{"compound": "tetragonal CeTiGe", "space_group": "#129", "method": "r²SCAN", "heat of formation [eV/atom]": -0.70}
{"compound": "monoclinic CoRuS4", "space_group": "#14", "method": "r²SCAN", "heat of formation [eV/atom]": -0.55}
{"compound": "monoclinic Ti6TaSn3", "space_group": "#11", "method": "r²SCAN", "heat of formation [eV/atom]": -0.28}
{"compound": "monoclinic La6RuIr2Cl3", "space_group": "#12", "method": "r2SCAN+rVV10", "heat of formation [eV/atom]": -1.41}